First-principles data

| crystal | system | functional | remark | result |
|---|---|---|---|---|
| amorphous HfO2 with 6.7 OH per nm² | reaction O-H* + HfCp2Cl2 → O-Hf(C5H5)Cl2* + CpH (HfCp2Cl2 = dichlorobis(cyclopentadienyl)hafnium) at a full inhibitor layer of acetylacetone (enol) (bound by Hacac + OH* → C5H7O2* + H2O; 3.3 per nm²), less one molecule per cell,, 1.19 nm² cell, gas at 10 Pa | transition-state theory on ωB97M-V//r2SCAN+rVV10 | not checked against measurements; from a constrained structure, not a true saddle; one patch of a glass that a learned potential made; with estimated vibrations | log10(net TOF / s⁻¹) at 150 °C, without competing reactions -26.7; log10(net TOF / s⁻¹) at 250 °C, without competing reactions -22.0; log10(net TOF / s⁻¹) at 350 °C, without competing reactions -18.8 |
| pristine Mo(110) | reaction [C4H9S]* + GaCl3 → Cl* + [C4H9S]GaCl2* at a full inhibitor layer of butanethiol (bound by BuSH → C4H9S* + ½ H2; 5.9 per nm²), 1.54 nm² cell, gas at 10 Pa | transition-state theory on rev-vdW-DF2//r2SCAN+rVV10 | not checked against measurements; from a constrained structure, not a true saddle; the top may be a constrained point on the way into the layer; with estimated vibrations | log10(net TOF / s⁻¹) at 150 °C, without competing reactions -18.4; log10(net TOF / s⁻¹) at 250 °C, without competing reactions -14.9; log10(net TOF / s⁻¹) at 350 °C, without competing reactions -12.5 |
| bare TiN(100) | reaction Ru(tmm)(CO)3 → Ru(tmm)(CO)2* + CO* (Ru(tmm)(CO)3 = tricarbonyl(trimethylenemethane)ruthenium) at a full inhibitor layer of methanethiol (bound by MeSH → CH3S* + ½ H2; 6.2 per nm²), less one molecule per cell,, 1.78 nm² cell, gas at 10 Pa | transition-state theory on rev-vdW-DF2//r2SCAN+rVV10 | not checked against measurements; an unconfirmed saddle; other bonds change too; with estimated vibrations | log10(net TOF / s⁻¹) at 150 °C, without competing reactions -29.5; log10(net TOF / s⁻¹) at 250 °C, without competing reactions -24.3; log10(net TOF / s⁻¹) at 350 °C, without competing reactions -21.1 |
| amorphous SiO₂ with 4.1 OH/nm² | reaction [C2H3O2]* + Ru(dmpd)2 → dmpd* + [C2H3O2]Ru(dmpd) (Ru(dmpd)2 = bis(2,4-dimethylpentadienyl)ruthenium) at a full inhibitor layer of acetic acid (bound by AcOH + OH* → C2H3O2* + H2O; 3.4 per nm²), 1.45 nm² cell, gas at 10 Pa | transition-state theory on ωB97M-V//r2SCAN+rVV10 | not checked against measurements; a higher saddle may lie on the way; from a constrained structure, not a true saddle; one patch of a glass that a learned potential made; the by-product is still bonded; the slab has a lower form; with estimated vibrations | log10(net TOF / s⁻¹) at 150 °C, without competing reactions -34.3; log10(net TOF / s⁻¹) at 250 °C, without competing reactions -28.0; log10(net TOF / s⁻¹) at 350 °C, without competing reactions -23.8 |
| clean p(2×2)-reconstructed Ge(100) surface with asymmetric dimers | reaction BCl3 → BCl2* + Cl*, 1.28 nm² cell, gas at 10 Pa | transition-state theory on HSE06-D3(BJ)//r2SCAN+rVV10 | r2SCAN+rVV10 missed its lab check on sticking probabilities; a by-product's leaving isn't counted; a lower path may exist; no saddle was found; the adsorbed molecule has a nearly broken bond; the product can fall back, so it assumes a further step that takes 1 s | log10(net TOF / s⁻¹) at 150 °C, without competing reactions 3.9; log10(net TOF / s⁻¹) at 250 °C, without competing reactions 1.0; log10(net TOF / s⁻¹) at 350 °C, without competing reactions -1.0; log10(net TOF / s⁻¹) at 450 °C, without competing reactions -2.4 |
| a-Si₃N₄ with 4.3 NH₂/nm² and 4.3 NH/nm² | reaction N-H* + Ru(EtCp)2 → N-Ru(EtCp)* + EtCpH (Ru(EtCp)2 = bis(ethylcyclopentadienyl)ruthenium) at a full inhibitor layer of CF3COOH (bound by CF3COOH + NH2* → C2O2F3* + NH3; 3.4 per nm²), less one molecule per cell,, 1.16 nm² cell, gas at 10 Pa | transition-state theory on optB88-vdW//r2SCAN+rVV10 | not checked against measurements; its edge-sharing tetrahedra may be unusually reactive; one patch of a glass that a learned potential made; the slab has a lower form; with estimated vibrations | log10(net TOF / s⁻¹) at 150 °C, without competing reactions -22.1; log10(net TOF / s⁻¹) at 250 °C, without competing reactions -18.1; log10(net TOF / s⁻¹) at 350 °C, without competing reactions -15.4 |
| 0.25 ML O(hcp)/Ru(0001) in the (2×2) phase | reaction MoOCl4 → MoCl4* + O*, 1.01 nm² cell, gas at 10 Pa | transition-state theory on optB88-vdW//r2SCAN+rVV10 | r2SCAN+rVV10 missed its lab check on sticking probabilities; a higher saddle may lie on the way; the product can fall back, so it assumes a further step that takes 1 s; with estimated vibrations | log10(net TOF / s⁻¹) at 150 °C, without competing reactions -3.4; log10(net TOF / s⁻¹) at 250 °C, without competing reactions -2.6; log10(net TOF / s⁻¹) at 350 °C, without competing reactions -2.0; log10(net TOF / s⁻¹) at 450 °C, without competing reactions -1.7 |
| pristine Cu(110) | reaction Hf(NMe2)4 → Hf(NMe2)3* + NMe2* (Hf(NMe2)4 = tetrakis(dimethylamido)hafnium) at a full inhibitor layer of butanethiol (bound by BuSH → C4H9S* + ½ H2; 5.6 per nm²), less one molecule per cell,, 1.08 nm² cell, gas at 10 Pa | transition-state theory on optB88-vdW//r2SCAN+rVV10 | not checked against measurements; a surface atom is drawn up, over an unknown barrier; from a constrained structure, not a true saddle; the final products' energy is unknown; the inhibitors move aside, over an unknown barrier; with estimated vibrations | log10(net TOF / s⁻¹) at 150 °C, without competing reactions -37.8; log10(net TOF / s⁻¹) at 250 °C, without competing reactions -31.6; log10(net TOF / s⁻¹) at 350 °C, without competing reactions -27.4 |
| bare W(110) | reaction HfCp(NMe2)3 → Hf(C5H5)(NMe2)2* + NMe2* (HfCp(NMe2)3 = (cyclopentadienyl)tris(dimethylamido)hafnium) at a full inhibitor layer of trimethylamine (bound by NMe3 → C3H8N* + ½ H2; 3.4 per nm²), 1.48 nm² cell, gas at 10 Pa | transition-state theory on rev-vdW-DF2//r2SCAN+rVV10 | not checked against measurements; from a constrained structure, not a true saddle; the final products' energy is unknown; with estimated vibrations | log10(net TOF / s⁻¹) at 150 °C, without competing reactions -47.2; log10(net TOF / s⁻¹) at 250 °C, without competing reactions -39.5; log10(net TOF / s⁻¹) at 350 °C, without competing reactions -34.3 |
| amorphous Al2O3 with 7.2 OH per nm² | reaction [C5H7O2]* + Mo(NMe2)4 → NMe2* + [C5H7O2]Mo(NMe2)3* (Mo(NMe2)4 = tetrakis(dimethylamido)molybdenum) at a full inhibitor layer of acetylacetone (enol) (bound by Hacac + OH* → C5H7O2* + H2O; 3.6 per nm²), less one molecule per cell,, 1.11 nm² cell, gas at 10 Pa | transition-state theory on optB88-vdW//r2SCAN+rVV10 | not checked against measurements; a higher saddle may lie on the way; an unconfirmed saddle; one patch of a glass that a learned potential made; the product can fall back, so it assumes a further step that takes 1 s; the slab has a lower form; with estimated vibrations | log10(net TOF / s⁻¹) at 150 °C, without competing reactions -25.3; log10(net TOF / s⁻¹) at 250 °C, without competing reactions -21.8; log10(net TOF / s⁻¹) at 350 °C, without competing reactions -21.0 |
| H-terminated Si(100)-(2×1), one H per surface dimer atom | reaction Si-H* + Ru(chd)(CO)3 → Si-Ru(CO)3(chd·H)* (Ru(chd)(CO)3 = tricarbonyl(1,3-cyclohexadiene)ruthenium), 1.18 nm² cell, gas at 10 Pa | transition-state theory on HSE06-D3(BJ)//r2SCAN+rVV10 | r2SCAN+rVV10 missed its lab check on sticking probabilities; the product can fall back, so it assumes a further step that takes 1 s; the saddle may be that of another motion; with estimated vibrations | log10(net TOF / s⁻¹) at 150 °C, without competing reactions -8.6; log10(net TOF / s⁻¹) at 250 °C, without competing reactions -9.3; log10(net TOF / s⁻¹) at 350 °C, without competing reactions -10.0; log10(net TOF / s⁻¹) at 450 °C, without competing reactions -10.4 |
| pristine Pt(111) | reaction [C6H15O3Si]* + MoO2Cl2 → Cl* + [C6H15O3Si]MoO2Cl* at a full inhibitor layer of trimethoxy(propyl)silane (bound by Si(nPr)(OMe)3 → SiC6H15O3* + ½ H2; 1.8 per nm²), 1.67 nm² cell, gas at 10 Pa | transition-state theory on r2SCAN+rVV10 | not checked against measurements; from a constrained structure, not a true saddle; the product can fall back, so it assumes a further step that takes 1 s; the top may be a constrained point on the way into the layer; with estimated vibrations | log10(net TOF / s⁻¹) at 250 °C, without competing reactions -2.4; log10(net TOF / s⁻¹) at 400 °C, without competing reactions -4.8; log10(net TOF / s⁻¹) at 550 °C, without competing reactions -6.2 |
| NiSi(010) (bare, space group Pnma, shortest axis b) | reaction aniline → C6H6N* + H* (by C-H scission), 1.13 nm² cell, gas at 10 Pa | transition-state theory on optB88-vdW//r2SCAN+rVV10 | r2SCAN+rVV10 missed its lab check on sticking probabilities; assumes that the H is carried off; the slab has a lower form; with estimated vibrations | log10(net TOF / s⁻¹) at 150 °C, without competing reactions 1.1; log10(net TOF / s⁻¹) at 250 °C, without competing reactions 3.3; log10(net TOF / s⁻¹) at 350 °C, without competing reactions 3.5; log10(net TOF / s⁻¹) at 450 °C, without competing reactions 2.7 |
| Si₀.₅Ge₀.₅(100)-2×1 surface with one hydrogen atom bonded to each end of every dimer | reaction Si-H* + GeH4 → Si-GeH3* + H2, 1.22 nm² cell, gas at 10 Pa | transition-state theory on HSE06-D3(BJ)//r2SCAN+rVV10 | r2SCAN+rVV10 missed its lab check on sticking probabilities; one random arrangement of the alloy; other bonds change too; with estimated vibrations | log10(net TOF / s⁻¹) at 150 °C, without competing reactions -21.3; log10(net TOF / s⁻¹) at 250 °C, without competing reactions -16.7; log10(net TOF / s⁻¹) at 350 °C, without competing reactions -13.6; log10(net TOF / s⁻¹) at 450 °C, without competing reactions -11.3 |